Simulation summary

HSE06 predicts that a Be–Be defect pair (BeAl–BeAl) in zinc-blende aluminium arsenide in F-43m (charge-state-specific ground-state geometry) (remark: the pair may not be bound; not checked against measurements) has a lowest of the three principal elastic dipole components, charge -2, Fermi level pinned to the VBM (positive = lattice dilation) of -10.1 eV, an intermediate principal component of the defect elastic dipole in charge state -2, Fermi energy at the valence-band maximum, positive for a defect that expands the host of -10.0 eV and a maximum principal elastic dipole, charge -2, EF − E_VBM = 0 (positive for expansion) of -9.9 eV.
r²SCAN predicts that a Zn atom (bonded to 4 O; 2.39 Å from the defect) at interstitial H (charge -1; as a hydroxyl; nearest metals Zn at 2.4 Å, Zn at 2.4 Å, Zn at 2.5 Å, Zn at 2.8 Å and In at 2.9 Å) in amorphous 1:1:2 indium-gallium-zinc oxide (remark: such values missed their lab check; a learned potential made the glass; it may ionize in a larger cell; metals trap two of the electrons, and in HSE06 such forms are almost never as stable as charge +1; includes a lasting rearrangement of the glass) has a ⁶⁷Zn quadrupolar coupling constant C_Q of -20.9 MHz and an electric field gradient asymmetry parameter of 0.25.
r²SCAN predicts that Y on Zr's site next to a vacancy of O in monoclinic ZrO2 in P21/c (charge +1, on the O site with 3 Zr at 2.05 to 2.16 Å) (remark: such values missed their lab check) has a ΔEB(O 1s) w.r.t. perfect bulk (initial-state approx., 1 atom, 2.1 Å from defect center) of 0.19 eV, a ΔEB(O 1s) w.r.t. perfect bulk (initial-state approx., 1 atom, 2.3 Å from defect center) of -0.17 eV, a ΔEB(O 1s) w.r.t. perfect bulk (initial-state approx., 1 atom, 2.4 Å from defect center) of -0.03 eV, a ΔEB(O 1s) w.r.t. perfect bulk (initial-state approx., 1 atom, 2.5 Å from defect center) of 0.02 eV, a ΔEB(O 1s) w.r.t. perfect bulk (initial-state approx., 1 atom, 2.8 Å from defect center) of 0.46 eV and an initial-state ΔEB(O 1s), defective minus perfect crystal, for a single atom 3.1 Å from the defect centre (lower signed value of 2 site types there) of -0.01 eV.
r²SCAN ΔSCF gives an O atom (of a hydroxyl; neighbours In at 2.16 Å (which has 5 O), In at 2.21 Å (6 O); H at 0.971 Å; 0.97 Å from the defect) at interstitial H (charge -1; as a hydroxyl; nearest metals In at 2.8 Å, In at 2.9 Å, Ga at 2.9 Å, In at 3.0 Å and In at 3.1 Å) in amorphous indium gallium oxide with an atomic In:Ga ratio of 2:1 (remark: a learned potential made the glass; metals trap two of the electrons, and in HSE06 such forms are almost never as stable as charge +1; includes a lasting rearrangement of the glass; without the cell's charged background, about 0.2 eV higher per unit of positive charge) a core-electron binding energy shift ΔCEBE of O 1s from the O mean in the defect-free film of 1.38 eV.
optB86b-vdW on r²SCAN geometries predicts that Li on Ta's site in Ta2C in P-3m1 (remark: not checked against measurements) has a Li impurity formation energy, referenced to bulk Li and bulk Ta of 2.98 eV.
r²SCAN + Boltzmann transport predicts that lutetium aluminum silicide (LuAlSi) in Cmcm (remark: this method missed its lab check) has an a-axis electron mean free path at 295 K, ρλ/ρph of 12.1 nm, an electron mean free path λ along b at 295 K, from the ρλ product and the phonon-limited resistivity of 11.8 nm, an electron mean free path λ along c at 295 K, from the ρλ product and the phonon-limited resistivity of 15.4 nm, a current-weighted electron mean free path along the a axis at 295 K of 13.7 nm, a b-axis electron mean free path at 295 K (current-weighted average) of 12.4 nm and a c-axis electron mean free path at 295 K (current-weighted average) of 17.8 nm.
PBEsol on HSE06 geometries predicts that a Cd–O defect pair (CdGa–OP) in cubic gallium monophosphide (charge -1, spin 1/2, about C3v symmetry, nucleus: P with 4 Ga at 2.36 to 2.40 Å, 2.4 Å from the atom with the most spin, mean of 6 alike) (remark: this charge is never the stable one; probably depends on the cell's size) has an atomic spin population (Voronoi partitioning) of 0.024 electrons.
r²SCAN+rVV10 on r²SCAN geometries predicts that a single interstitial Mo atom in a-Zn2SiO4 (total charge +4, EF halfway between the band edges, sample mean over cells with the metal at each cell's lowest-energy site) (remark: not checked against measurements; a learned potential made the glass) has an E_sol vs. bulk Mo of 0.08 eV.
HSE06-D3(BJ) predicts that the band of the antisymmetric C-H stretch of CH3 bonded to Si (6 modes per cell) at the reacting site after the step N-H* + SiMe3(NMe2) → N-SiMe3* + HNMe2 on NH2/NH-terminated β-Si3N4(10-10) (4.5 NH2 nm⁻², 4.5 NH nm⁻²) (1.3 nm² surface cell) (remark: not checked against measurements; the product may have lower forms) has an IIR per cell (E ⊥ surface) of 20 km/mol.
r²SCAN with HSE06 band edges gives interstitial Pt (Pt_i) in gallium aluminum phosphide (Ga3AlP4) in P-43m (chemically ordered alloy) (remark: a lower state may be missing; such peaks were too low in GaN) a vertical emission energy for radiative electron capture by the +1 state of 1.51 eV.
transition-state theory on ωB97M-V//r²SCAN+rVV10 with a CCSD(T) cluster correction predicts that the reaction CH3(g) + H* → CH4(g) (abstraction by a radical) at a surface C atom on diamond(110):H (1.07 nm² supercell) (remark: r2SCAN+rVV10 missed its lab check on barriers) has a log10 of the rate in s⁻¹ per unoccupied site for gas-phase reactant at 1 Torr crossing the barrier at 700 °C of 1.7, a log10 of the rate in s⁻¹ per unoccupied site for gas-phase reactant at 1 Torr crossing the barrier at 900 °C of 2.2 and a log10 of the rate in s⁻¹ per unoccupied site for gas-phase reactant at 1 Torr crossing the barrier at 1100 °C of 2.5.
HSE06 gives Hf on Si's site near the interface of monoclinic HfO2(001) on amorphous SiO2 (0.9 Å into the amorphous SiO2 from interface 2, at a site bonded to 4 O, Fermi level at the VBM of monoclinic HfO2, against hcp Hf and Si) (remark: one site in one model; a hybrid's energy for a metal is a doubtful reference; not checked against measurements) a defect formation energy in charge state 0 of -1.53 eV, a defect formation energy in charge state -1 of 4.05 eV and a defect formation energy in charge state -2 of 10.31 eV.
r²SCAN gives H bound to the Ta vacancy in tantalum nitride (Ta4N5) in I4/m (hydrogen with 1 N in its first coordination shell) (remark: rough, from a coarse k-mesh) a relaxation volume ΔV_rel of 0.0 Å³.
r²SCAN gives an O atom (bonded to 2 Ga and 1 Zn; 2.89 Å from the defect) at interstitial H (charge -1; as a hydroxyl; nearest metals Zn at 2.5 Å, Zn at 2.6 Å, Zn at 3.0 Å, Ga at 3.0 Å and Zn at 3.2 Å) in amorphous Ga-Zn oxide (Ga:Zn = 1:1) (remark: such values missed their lab check; a learned potential made the glass; metals trap two of the electrons) an oxygen-17 quadrupolar coupling C_Q of 4.63 MHz and an electric field gradient asymmetry parameter of 0.68.
PBEsol ΔSCF on r²SCAN+rVV10 geometries predicts that an F atom (bonded to Si of the surface; one of 3 alike) of reacted ClF3 (split into Cl (on Si) and 3 × F (on Si)) on Si0.5Ge0.5(100)-2×1 with 1 ML of Cl (one on every dimer atom) (areal coverage of 0.82 per square nanometer) (remark: not checked against measurements; one random arrangement of the alloy; other products may be lower) has a ΔBE F 1s vs. gaseous ClF3 reference averaged over 3 F atoms bonded to Cl of -1.43 eV.
r²SCAN predicts that Ga_Nb substitutional defect in amorphous Ni60Nb40 (site-averaged) (remark: not checked against measurements; a learned potential made the glass; only 1 site gave a value; sites were chosen for an easy hop of the host's atom) has a binding energy of the solute–V_Nb pair at neighbouring sites (positive = bound) of -0.18 eV and a ΔE‡ for the hop into a neighboring Nb vacancy of 0.25 eV.
BEEF-vdW on rescaled rev-vdW-DF2 geometries gives Pt substituting for one Ni atom 4.0 Å beneath the (111) surface of ferromagnetic Ni (remark: the same calculation in rev-vdW-DF2 missed its lab check on pure metals) a substitution energy of Pt for Ni relative to solid Pt and ferromagnetic bulk Ni of -0.12 eV.
optB86b-vdW on r²SCAN geometries predicts that Mn interstitial migration in moly disilicide in I4/mmm (remark: not checked against measurements; may not be converged with the cell's size; a lower path may be missing) has a dissolution energy of Mn at the rate-limiting saddle point (reference: bulk manganese) of 6.29 eV.
PBE0-D3(BJ) on r²SCAN+rVV10 geometries predicts that one Ar atom in GeSe (amorphous) (remark: not checked against measurements; a learned potential made the glass) has a binding energy at the deepest site in the host (free gas as zero, negative if bound, median across 5 cells) of 0.19 eV.
HSE06 predicts that a Ga–K defect pair (Ga_Si–K_i) in quartz (silicon(IV) oxide) in P3221 (charge +1, spin 1/2, about C1 symmetry, nucleus: Si with 4 O at 1.59 to 1.63 Å, 3.89 Å from the atom with the most spin) (remark: HSE06, which gave the structure, may spread the hole too far; the isotropic part lacks core polarization) has an eigenvalue of A(²⁹Si) closest to zero of 0.78 MHz, a ²⁹Si hyperfine parameter A2 (principal values ordered by magnitude) of 2.19 MHz and a ²⁹Si principal hyperfine coupling constant of largest magnitude of 2.33 MHz.
rev-vdW-DF2 gives CH2CHCHC_ads on cobalt (0001) a net Bader charge of the adsorbate of -0.77 e, a work function shift on adsorption at 1 adsorbate per 0.85 nm² of -0.68 eV and a highest-frequency harmonic mode of the adsorbate of 3034 cm-1.
r²SCAN with semicore states predicts that an O atom (bonded to 1 In and 2 Ga at 1.84 to 2.15 Å) in amorphous indium gallium oxide with an atomic In:Ga ratio of 3:1 (quenched sample no. 6, free of defects) (remark: such values missed their lab check; a learned potential made the glass) has an oxygen-17 quadrupolar coupling C_Q of 4.29 MHz.
r²SCAN ΔSCF on r²SCAN+rVV10 geometries gives a B atom (in B2H4; bonded to 2 H and B, and to 3 Ta of the surface; one of 2 alike) of reacted B2H6 (split into 2 × BH2 (on Ta) and 2 × H (on Ta)) on clean Ta(110) surface (areal coverage of 0.81 per square nanometer) (remark: not checked against measurements; other products may be lower) a B 1s binding energy shift with respect to B bound to 4 H and another B in gaseous B2H6 (adsorbate-free surface's work function added) of -4.24 eV, an initial-state contribution to the B 1s core-level shift relative to B bonded to 4 H and B in gas-phase B2H6 (work function of the adsorbate-free surface added) of -0.19 eV and a final-state term of the B 1s CLS (ref. B bound to 4 H and B in B2H6 gas, adsorbate-free surface WF added) of -4.05 eV.
ωB97M-V/SMD//B3LYP-D4 gives the breaking of the Si-N bond by HF2⁻(aq) in SiN_x modeled as the cluster Si(NH2)3-NH2 (1 M etchant, 6 more waters treated explicitly, associative channel, distinct from the lowest-lying path found) (remark: this method missed its lab check; ωB97M-V's Si-N barriers are far below those from measured etch rates) a Gibbs free energy barrier at 25 °C (largest rise from the reactants or any preceding minimum) of 22.7 kJ mol⁻¹.
binary-encounter-Bethe (BEB) theory on Hartree-Fock orbitals with an ωB97M-V threshold gives gaseous BMe3(PMe3) (name: trimethyl(trimethylphosphine)boron) (remark: not checked against measurements) a k_ion (Maxwellian electrons, kBT = 2 eV) of 5.3e-16 m³/s, a k_ion (Maxwellian electrons, kBT = 3 eV) of 4.3e-15 m³/s, a k_ion (Maxwellian electrons, kBT = 5 eV) of 2.9e-14 m³/s and a k_ion (Maxwellian electrons, kBT = 10 eV) of 1.6e-13 m³/s.
B3LYP-D4/C-PCM gives the third intermediate (INT3) in the aqueous cleavage of the Si-N bond of Si(NHSiH3)(NH2)2-NHSiH3, a silicon nitride cluster model, by the H2F3⁻ anion (3 further explicit waters, etchant at 1 mol/L, associative path; at this point: adduct) a Si-N bond distance (bond to the leaving group) of 1.824 Å.
ωB97X-D3(BJ) gives gaseous IrH(Me-amd)(CH3)(CO) (Me-amd: N,N'-dimethylacetamidinate) a dipole moment of 4.44 D.
optB86b-vdW gives a bilayer of H-MoSTe (Te-Mo-S from the bottom) on H-MoSTe (S-Mo-Te from the bottom) in AbA BaB stacking (stacking notation starts at the bottom, capitals mark anions) (remark: not checked against measurements) an E_VBM − E_vac (top side) of -6.059 eV and a CBM vs. vacuum (top surface) of -5.162 eV.
r²SCAN+rVV10 gives the reaction Ga(C2H5)* + 2 F* → Ga vacancy + GaF2(C2H5)(g) at a top Ga atom (originally bonded to 5 F) on a-GaF3 (1.39 nm² supercell) (remark: not checked against measurements; one site of one small amorphous model) an energy change on desorption of the etch product of 3.32 eV.
LDA gives anatase TiO2 with 1 C for Ti in 16 formula units (stress-free, space group P1, the ideal anatase cell's axes a ≤ b) (remark: not checked against measurements) a unit cell parameter a of 3.735 Å, a cell parameter along the b axis of 3.761 Å, a unit cell parameter c of 9.423 Å, a unit-cell volume per formula unit (V/Z) of 33.09 Å³ and a maximum deviation of the cell angles from 90° of 0.7 deg.
HSE06-D3(BJ)//r²SCAN+rVV10 gives the etch step (*Ge)SiH2F + HF(g) → *GeH + SiH2F2(g) (HF breaking the last Si-Ge back bond) on Ge(111) surface with each topmost Ge atom bonded to one H atom (cell area 1.25 nm²) (remark: its k-points omit Γ, so the gap may be too wide) a calculated HOMO–LUMO gap of the thin slab before the step, including surface states of 1.82 eV, a HOMO level of the slab before the etch step (E_vac = 0) of -4.96 eV, a lowest unoccupied level of the slab relative to the vacuum level before reaction of -3.14 eV, a calculated thin-slab band gap including surface states at the transition state of 1.83 eV, a calculated band gap Eg of the thin slab after reaction (surface states included, any gas-phase product removed) of 1.82 eV and a highest occupied energy level of the slab relative to vacuum after the reaction step and removal of any gaseous product of -4.87 eV.
HSE06 on r²SCAN geometries gives a Ga atom (bonded to 4 O; 3.01 Å from the defect) at interstitial H (charge +1; as a hydroxyl; nearest metals Ga at 2.5 Å, Zn at 2.5 Å, Zn at 2.8 Å, Ga at 3.0 Å and Zn at 3.3 Å) in amorphous gallium zinc oxide with an atomic Ga:Zn ratio of 1:2 (remark: such values missed their lab check; a learned potential made the glass; includes a lasting rearrangement of the glass) a ⁷¹Ga C_Q of -8.8 MHz.